Computed values

compound	symmetry	case	functional	remark	net spin on the atom (in its Voronoi cell) [electrons]	net s spin on the atom (in its PAW sphere) [electrons]	net p spin on the atom (in its PAW sphere) [electrons]	net d spin on the atom (in its PAW sphere) [electrons]
monoclinic HfO2	#14	complex formed by O-site C and Hf-site Sn (CO–SnHf), charge -1, spin 1/2, on the O site with 4 Hf at a mean 2.20 Å, about C1 symmetry, nucleus: Hf with 6 O at 2.05 to 2.28 Å and 1 C at 2.31 Å, 2.31 Å from the atom with the most spin	HSE	this charge is never the stable one	0.073	0.003	0.008	0.054